| Formula | Space group | Case | Method | Result |
|---|---|---|---|---|
| GeSi7 | P-43m | neutral Si vacancy (next to 4 Si), 32-atom cell, Ge-rich | PBE | formation energy 3.46 eV |
| TaNbAsP(010) surface | No. 44 | thickness t = 5.1 Å | PBE | mean distance to the nearest neighbour 2.519 Å; distance between the film's outermost nuclei 3.416 Å; shortest distance between two atoms 2.460 Å |